DFT results

* L12 Pt3Sn (#221): DFT (PBE) min. optical phonon freq. at Γ (imag. as negative) 83.54 cm^-1
* Ti2GaAl (#123), +1.5% isotropic strain within the (001) plane: DFT-LDA min. optical phonon freq. at Γ (imag. as negative) 158.7 cm^-1
* RbY2CuS4 (#63): DFT (PBEsol) min. optical phonon freq. at Γ (imag. as negative) 45.62 cm^-1
* L10 iron platinum, -1% isotropic strain within the (001) plane: DFT (PBE) min. optical phonon freq. at Γ (imag. as negative) 155.0 cm^-1
* BST50 (#225), uniaxial strain ε = +3% along [111]: rigid-ion Morse (force field) min. optical phonon freq. at Γ (imag. as negative) 116.2 cm^-1
* HfSi5N8 (#166), lattice parameters set to GeSi5N8 values: DFT (PBEsol) min. optical phonon freq. at Γ (imag. as negative) 105.0 cm^-1, orientationally averaged electronic relative permittivity ε_r,∞ 6.134, static refractive index n(0) averaged over directions 2.477
* MgZnO2 (R3m): DFT-LDA min. optical phonon freq. at Γ (imag. as negative) 75.80 cm^-1, orientationally averaged electronic relative permittivity ε_r,∞ 3.810, static refractive index n(0) averaged over directions 1.952
* Si (C2/m), +3.6% uniaxial strain along [100], other dimensions held: DFT (PBEsol) min. optical phonon freq. at Γ (imag. as negative) 79.56 cm^-1